Within MS1, Br substituting for Te (site 5 of 6) in Mg2Cd5STe6 [Cm] (1 in 12) (remark: doubtful: it includes the strain energy of another functional's geometry) is found to have a ΔE_sub of 0.61 eV.